Simulation summary

| Crystal | Functional | Remark | Reaction energy from total electronic energies [eV] | Gibbs free energy of reaction at 200 °C and 1 bar partial pressure of each gas [eV] | Gibbs free energy of reaction at 300 °C and 1 bar partial pressure of each gas [eV] | Gibbs free energy of reaction at 400 °C and 1 bar partial pressure of each gas [eV] |
|---|---|---|---|---|---|---|
| the reaction TiCpCl3(g) + 7/6 Si3H8(g) → TiSi2(s) + 3/2 SiCl2(g) + 5/2 C2H4(g) + 13/6 H2(g) | RPBE//rev-vdW-DF2 | this method missed its lab check, putting depositions too far uphill | 2.04 | -0.34 | -0.84 | -1.34 |
| reaction Mo(N(CH3)2)4(g) + 12 HCOOH(g) → Mo(s) + 7 CO2(g) + 10 CO(g) + 12 H2(g) + 3 CH4(g) + 4 NH3(g) | RPBE//rev-vdW-DF2 | this method missed its lab check, putting depositions too far uphill | 4.75 | -12.87 | -15.89 | -18.92 |